DFT results

[HSE06] ScBiO3 (space group R3c, #161): calculated band gap = 4.29 eV
[the Bethe-Salpeter equation (on r2SCAN's bands)] ZnCrO4 (space group Cmcm): BSE binding energy of the lowest singlet exciton = 0.865 eV, exciton singlet–triplet splitting = 445.2 meV, polarization-maximized oscillator strength of the lowest bright excitonic transition = 1.9 per nm³, total oscillator strength of the lowest bright exciton = 0.63 per nm³, offset above S_1 of the lowest singlet exciton that is not optically dark = 0.000 meV, energy offset ΔE of the lowest optically bright exciton from the lowest singlet state = 204 meV
[HSE06] AlLaSrO4 (space group P2_12_12_1, #19): atomic volume = 14.3 A^3/atom
[r2SCAN+rVV10] InMg2CuSe4 (space group Cm, #8): mass density = 4.48 g cm⁻³, E_compound − E_competing phases = 45 meV per atom, atomization energy per atom = 3.61 eV atom⁻¹
[r2SCAN] Rb2AlH2F3 (space group Cmmm), (110) surface (remark: may be polar): E_surf = 0.91 J/m2
[HSE06] Al3LuC3 (space group P6_3/mmc, #194): calculated band gap = 0.70 eV
[r2SCAN+rVV10] ZrTe4 (space group P2_1/m, #11): formation energy per atom = -0.66 eV atom⁻¹
[r2SCAN] Hf3TaAl2C2 (space group P3m1): formation energy per atom = -0.73 eV atom⁻¹
[revTPSS] Ti2WCo9 (space group R3m): atomic volume = 11.0 A^3/atom
[HSE06] Sc3MoN4 (space group P2/c): calculated minimum direct band gap = 1.46 eV, bandgap calculated with spin–orbit coupling (SOC) = 1.27 eV
[r2SCAN] (3 1 0)-oriented Pt5Rh2 surface (space group C2/m, #12): work function φ = 5.14 eV
[Boltzmann equation in the hybrid HSE06, with Mg's mass set to 65.4] CuMg2InS4 (space group I-42m), temperature: 300, mass of: Mg, mass: 65.4: coherence fraction κ_C/κ_L at 300 K (HSE06 phonon BTE, one element's mass changed) = 2.14 %, 4ph share of the total scattering rate of heat-carrying phonons at 300 K (HSE06 phonon BTE, mass substitution on one element) = 17.7 %, phonon mean free path at 50% cumulative lattice thermal conductivity at 300 K (BTE, HSE06, one element's mass changed) = 144.6 nm, lattice thermal conductivity along the a axis at 300 K from the Boltzmann transport equation using HSE06, with the mass of one element altered = 8.82 W m-1 K-1, HSE06 phonon thermal conductivity in the b direction at 300 K from Boltzmann transport theory with one element's mass artificially altered = 8.82 W m-1 K-1, κ_lat,c (300 K, BTE, HSE06, mass substitution on one element) = 8.53 W m-1 K-1
[Boltzmann equation in r2SCAN+rVV10, with Te's mass set to 65] Zn4TeS3 (space group R3m), temperature: 300, grain: 20, mass of: Te, mass: 65.0: mean LTC at 300 K and 20 nm grain size from BTE calculations with the r2SCAN meta-GGA after changing one element's atomic mass = 2.88 W m-1 K-1
[r2SCAN] Ni3Sc2P4 (space group P-4m2, #115): resistivity ρ at 300 K = 29.9 μΩ·cm
[Boltzmann equation in the hybrid HSE06] MgGeO3 ilmenite: κ_C/(κ_P + κ_C) at 300 K (phonon BTE, HSE06) = 2.35 %, HSE06 Boltzmann-transport lattice thermal conductivity anisotropy (highest/lowest direction) at 300 K = 1.29, phonon thermal conductivity κ_ph in the direction where it is lowest, from the Boltzmann equation with HSE06 at 300 K = 13.68 W m-1 K-1, average phonon broadening relative to mode frequency at 300 K from the BTE with the HSE06 hybrid functional = 1.21 %, directionally averaged HSE06 κ_L at 300 K = 16.3 W m-1 K-1
[r2SCAN+rVV10] CaY3Pt2 (space group Pmc21): magnetization M = 0.00 Bohr magnetons per atom
[Boltzmann equation in r2SCAN+rVV10] InLa3S6 (space group R-3, #148): proportion of κ_L due to wave-like phonon tunnelling at 300 K (Boltzmann equation, r2SCAN) = 11.59 %, max/min LTC anisotropy at 300 K (DFT-r2SCAN + BTE) = 1.45, smallest eigenvalue of the κ_L tensor at 300 K (r2SCAN-BTE) = 1.87 W m-1 K-1, average frequency-normalised phonon linewidth at 300 K (Boltzmann transport, r2SCAN) = 2.42 %, average κ_lat (r2SCAN+vdW, 300 K) = 2.44 W m-1 K-1
[r2SCAN] (2 2 1)-oriented Fe3Zr surface (space group Pm-3m, #221): work function φ = 3.93 eV
[r2SCAN+rVV10] Ag2Se (space group Pnma, #62): mass density = 8.16 g cm⁻³, E_compound − E_competing phases = 12 meV per atom, atomization energy per atom = 3.11 eV atom⁻¹ [measured: Ag2Se (P212121): density = 8.19 g/cm³, cohesive energy = 2.91 eV per atom (heats of formation)]
[AMSET without the carriers' screening of phonons (r2SCAN's bands fitted to HSE06's, with spin-orbit coupling)] CuHg2AlTe4 (space group I-4), temperature: 300, bands: hse06, carriers: holes, doping: 19: Seebeck coefficient calculated with AMSET at 300 K and a hole concentration of 10¹⁹ cm⁻³ = 264 uV/K, peak thermoelectric power factor (PF) for holes calculated with AMSET at 300 K = 9.0 μW/(cm K²), doping-optimised p-type AMSET power factor along the most favourable axis at 300 K = 9.1 μW/(cm K²), AMSET p-type PF_best/PF_worst at 300 K and the optimal doping for the best axis = 1.0, figure of merit zT at 300 K and optimal hole doping, using an assumed value of κ_l = 0.22
[r2SCAN] Os2Ni5 (space group C2/c, #15): shear modulus μ = 110 GPa, Young's modulus = 293 GPa
[r2SCAN+rVV10] Ta2Si (space group Pnma): hyperbolic bandwidth = 0.00 eV, CIELAB chroma = 3, color coordinate L* = 78, CIE a* = -1, CIE b* = 3, smallest principal plasma frequency ħω_p = 3.00 eV
[r2SCAN] (2 1 0)-oriented C15 Fe2Sc surface: E_surf = 2.12 J/m2
[r2SCAN] CdHfO3 (space group Pnma): κ_lat along the a axis at 300 K from the phonon Boltzmann equation in r2SCAN = 3.55 W m-1 K-1, lattice thermal cond. κ_latt ∥ b (T = 300 K, r2SCAN, Boltzmann eq.) = 3.73 W m-1 K-1, κ_L along c at 300 K (r2SCAN-BTE) = 3.59 W m-1 K-1, mean free path above which phonons carry half of the heat at 300 K (Boltzmann transport, r²SCAN) = 10.0 nm, average lattice thermal conductivity κ_L at 300 K without isotope scattering (Boltzmann transport equation, r2SCAN) = 3.65 W m-1 K-1, four-phonon (4ph) share of scattering among the phonons responsible for heat transport at 300 K from the Peierls–Boltzmann equation in r2SCAN = 21.1 %